r²SCAN predicts that ordered Sr0.5Ca0.5Te3 (P-4, no. 81) has a mean atomic volume of 32.6 Å^3/atom. GGA-PBEsol predicts that Sc2AgGa3 (Pmm2) (at 8 GPa) has a calculated Eg of 0.00 eV. r²SCAN gives ordered HgSn0.5Ge0.5As1.5P0.5 (P1, no. 1) a calculated Eg of 0.00 eV. GGA-PBEsol gives ordered Mg0.5Zn0.25Cd0.25Te (I-4, no. 82) a mean atomic volume of 32.1 Å^3/atom. r²SCAN gives Ca2NiPtGa (Imm2) a D(E) averaged from about 0.2 eV below to about 0.2 eV above EF of 0.462 states/eV per atom. LDA predicts that CoNiZnGa (I-4m2) (remark: doubtful: it includes the strain energy of another functional's geometry) has an E_form of -0.32 eV/atom. GGA-PBEsol gives ordered K0.5Na0.5CuBr2 (I222, no. 23) a reciprocal of the direction-averaged inverse hole effective mass of 1.092 mₑ, a Hill-averaged shear modulus GH of 4.21 GPa, a polycrystalline Young's modulus (Hill) of 11.27 GPa, a Poisson's ratio (Voigt–Reuss–Hill average) of 0.338 and a longitudinal sound velocity vl (polycrystalline) of 2.152 km/s. vdW-DF3-opt1 gives AsSSi (P-1, no. 2) a mean atomic volume of 22.6 Å^3/atom. SevenNet-0 (machine-learned potential) gives Ba2CdO6Sb (Fm-3m, no. 225) a softest optical mode frequency at q = 0 (negative if unstable) of -91.76 cm-1. PET-OMat-S (machine-learned potential) predicts that La2PtRuSi6 (Amm2, no. 38) has a Hill-averaged shear modulus GH of 57.23 GPa, a polycrystalline Young's modulus (Hill) of 146.8 GPa, a maximum phonon frequency at Γ (simulation cell) of 405.0 cm-1, an enthalpy of mixing ΔH_mix from the I4mm end members LaPtSi3 and LaRuSi3 of -17.32 meV per atom, a Poisson's ratio (Voigt–Reuss–Hill average) of 0.283 and a longitudinal sound velocity vl (polycrystalline) of 5.304 km/s. GGA-PBEsol gives BaCFO3Rb (P-6m2, no. 187) an electron effective mass of 0.57 mₑ. r²SCAN predicts that GaIn5P4Sb2 (C222, no. 21) (uniaxially strained by +1% along [010]) has a mean atomic volume of 27.7 Å^3/atom.